tetragonal HfO4Sn (I41md), (110) surface, 4.8 Å slab by LDA => CBM depth below vacuum 5.77 eV
CdS (cadmium sulfide), (11-20)-oriented film, approx. thickness 8 Å, Se instead of the outermost S by PBE => CBM depth below vacuum 4.20 eV
rhombohedral GaInS3 (R3c), (11-20) surface, 9.5 Å slab by r2SCAN+D3(BJ) => CBM depth below vacuum 5.28 eV
rhombohedral PbSSnTe (R3m), (11-20) surface, 8.6 Å slab by HSE06 => CBM depth below vacuum 3.44 eV
Sn (Ia-3), (110) surface, 5.6 Å film, hydrogen-capped by PBE => CBM depth below vacuum 3.90 eV
delafossite AgInO2 (R-3m), (11-20) surface, 9.9 Å film by PBEsol => CBM depth below vacuum 4.68 eV
ScLuO3, (001) film, about 12 Å thick (on the ordered crystal's own axes), with Se for the outermost O by PBE => CBM depth below vacuum 4.39 eV
ScInN2 (P4/mmm), (110) surface, 4.6 Å film by LDA => CBM depth below vacuum 3.88 eV
monoclinic AgHfRbTe3 (P21/m), (001) surface, 10.0 Å slab by HSE06 => CBM depth below vacuum 3.98 eV
rhombohedral As4Ga5Sb (R3m), (11-20) surface, 4.1 Å slab by WC => CBM depth below vacuum 3.59 eV
GeSiO4 (C2221), (110) surface, 15.2 Å film by PBE => CBM depth below vacuum 4.31 eV
wurtzite magnesium telluride, (10-10) surface, 11.9 Å slab by PBE+D3 => CBM depth below vacuum 3.35 eV
InAl2AsBi2 (Cm), (010) surface, 6.7 Å film by PBEsol => CBM depth below vacuum 4.42 eV
rock-salt cesium iodide, (001) surface, 11.4 Å slab by PBE => CBM depth below vacuum 1.45 eV [lab value: CsI (Pm-3m): electron affinity 0.1 eV]
sinoite (disilicon dinitride oxide), (010) surface, 11.1 Å slab by PBE => CBM depth below vacuum 3.49 eV
rhombohedral Al2GaIn2Sb5 (R3m), (11-20) surface, 6.8 Å slab by PBE => CBM depth below vacuum 4.53 eV
rhombohedral BrKO3 (R3m), (11-20) surface, 11.8 Å slab by HSE06 => CBM depth below vacuum 1.88 eV
monoclinic Al3GaP4 (Cm), (010) surface, 5.8 Å slab by PBE0@PBE => CBM depth below vacuum 3.97 eV
orthorhombic Rb2S3 (rubidium trisulfide) (Cmc21), (100) surface, 11.0 Å slab by PBE => CBM depth below vacuum 3.06 eV
tetragonal InN4Sc2Y (I4/mmm), (100) surface, 7.0 Å slab by HSEsol => CBM depth below vacuum 2.25 eV
trigonal AlGa2P2Sb (P3m1), (11-20) surface, 4.1 Å slab by PW91 => CBM depth below vacuum 3.49 eV
S7SeSi4, 2D slab by PBE (remark: doubtful) => CBM depth below vacuum 3.24 eV
zinc-blende cadmium telluride, (110) surface, 7.0 Å slab by LDA => CBM depth below vacuum 3.99 eV [lab value: CdTe (zinc blende, F-43m): electron affinity 4.3 eV]
SnSi2 (I41/amd), (100) surface, 4.1 Å film, hydrogen-capped by RPBE => CBM depth below vacuum 3.18 eV